Computed values

rhombohedral magnesium cadmium zinc oxide (MgCd$_{2}$ZnO$_{4}$) [R3m] by DFT (LDA) (remark: doubtful: the gap is so narrow that the bands may be inverted) → average electron effective mass 0.07 m_0
La2ScAlO6 [R-3], +1% uniaxial strain along [1-100], other dimensions held by DFT (PBEsol) → average electron effective mass 1.12 m_0
rhombohedral lead zirconate titanate 50/50 [R3m] by DFT (PBEsol) (remark: doubtful) → average electron effective mass 1.19 m_0
monoclinic SnGeO$_{3}$ [C2/m], (001) in-plane biaxial strain of +1.5% by r2SCAN+rVV10 → average electron effective mass 0.35 m_0
tetragonal lead titanium hafnium oxide (Pb$_{2}$TiHfO$_{6}$) [P4/mmm] by DFT (r2SCAN) (remark: doubtful) → average electron effective mass 0.88 m_0
InGa3O6 [R3], +3% biaxial strain in the (0001) plane, other dimensions held by DFT (LDA) → average electron effective mass 0.18 m_0
monoclinic SnPbGe$_{2}$Se$_{4}$ [Pm], (001) in-plane biaxial strain of +2.25% by rVV10 (remark: doubtful) → average electron effective mass 0.27 m_0
monoclinic Zn$_{6}$S$_{2}$Se$_{3}$Te [Cm], -2.4% axial strain in the [010] direction by DFT (PBEsol) → average electron effective mass 0.11 m_0
rhombohedral AsAlO$_{3}$ [R3m], pressurized to 1.5 GPa by DFT (PBE) → average electron effective mass 0.73 m_0
orthorhombic potassium copper vanadium selenide (KCu$_{2}$VSe$_{4}$) [Ama2], (100) plane strained biaxially by -3%, remaining dimensions unchanged by DFT (PBE) → average electron effective mass 2.53 m_0
monoclinic KInH$_{2}$O$_{2}$ [Pm] by DFT (r2SCAN) → average electron effective mass 0.05 m_0
24R-carborundum [R3m] by DFT (PBE) → average electron effective mass 0.46 m_0; vs measured: SiC (phase not stated): electron mass 0.6 m_e (mean value)
orthorhombic trizinc divanadate [Cmce], (100) in-plane biaxial strain of +1.6% by DFT (r2SCAN) (remark: doubtful) → average electron effective mass 3.44 m_0
orthorhombic barium zirconium oxide [Cmcm], at the lattice parameters of SrZrO$_{3}$ by DFT (PBEsol) → average electron effective mass 0.53 m_0
rhombohedral ZrSi$_{3}$O$_{8}$ [R3m] by DFT (PBE) → average electron effective mass 0.69 m_0
rhombohedral barium tin sulfide (BaSnS$_{2}$) [R-3m] by DFT (LDA) → average electron effective mass 0.26 m_0
CaAl2ZrO6 [P4/mmm], on the lattice of SrAl2ZrO6 by SCAN → average electron effective mass 0.65 m_0
trigonal C$_{5}$Si [P3m1], (0001) in-plane biaxial strain of +0.75% by DFT (PBE) → average electron effective mass 0.43 m_0
orthorhombic lead titanium tin oxide (Pb$_{2}$TiSnO$_{6}$) [Pmm2] by DFT (r2SCAN) → average electron effective mass 0.65 m_0
α-cristobalite-like carbon dioxide [P4$_{1}$2$_{1}$2] by rev-vdW-DF2 → average electron effective mass 1.00 m_0
hexagonal ordered W$_{0.5}$Mo$_{0.5}$Te$_{2}$ [P-6m2], (0001) in-plane biaxial strain of +0.5% by rev-vdW-DF2 → average electron effective mass 0.47 m_0
trigonal barium potassium sulfide (BaK$_{2}$S$_{2}$) [P-3m1], +1% axial strain along [11-20] at fixed cross-section by r2SCAN+rVV10 → average electron effective mass 0.36 m_0
NaAg2NbS4 [I-42m] by RPBE → average electron effective mass 0.45 m_0
monoclinic magnesium metavanadate [C2/m] by DFT (PBE) (remark: doubtful) → average electron effective mass 2.74 m_0